crystal & symmetry & system & method & formation energy [eV per atom] & experiment \\
\hline
Rh$_5$Co$_2$Mg$_4$As$_3$P$_3$ & P4/mmm & - & r2SCAN meta-GGA & -0.7 & - \\
SnTiF$_8$ & Cmmm & - & r2SCAN+rVV10 & -3.1 & - \\
Pd$_2$Ba$_3$Te & Cmmm & - & r2SCAN+rVV10 & -0.9 & - \\
OsC$_2$O$_2$I$_2$ & Pbca & - & r2SCAN+rVV10 & -0.6 & - \\
IrSr$_2$O$_4$ & Cmce & - & SCAN & -2.2 & - \\
AlFe$_3$Si$_2$ & P6/mmm & - & r2SCAN meta-GGA & -0.2 & - \\
Re$_{23}$Zr$_4$Sc$_9$ & P31m & - & r2SCAN meta-GGA & -0.4 & - \\
VTaTi$_2$HfC$_5$ & Cm & - & r2SCAN meta-GGA & -0.8 & - \\
ZrN & P63/mmc & no spin & r2SCAN+rVV10 & -2.0 & ZrN (Fm-3m): formation enthalpy -355.6 kJ/mol \\
Al$_2$MgSi$_{10}$O$_{24}$ & Cm & - & r2SCAN meta-GGA & -3.0 & - \\
InV$_4$B$_4$ & Pmmn & - & r2SCAN meta-GGA & -0.7 & - \\
Sc$_3$YC$_3$ & P2$_1$3 & - & r2SCAN+rVV10 & -0.6 & - \\
Li2Ga2TiGeO8 & R3 & - & r2SCAN meta-GGA & -2.4 & - \\
Ti$_5$CN$_3$ & R3m & - & r2SCAN meta-GGA & -1.6 & - \\
Ir$_2$PtCsTe$_6$ & P$\bar{3}$1m & - & r2SCAN+rVV10 & -0.5 & - \\
Cu$_7$Ni$_3$Ge$_2$ & P$\bar{3}$m1 & - & r2SCAN meta-GGA & 0.0 & - \\